formula  symmetry  method  formation energy [eV/atom]
CaMgGe  P4/nmm  r²SCAN-L  -0.61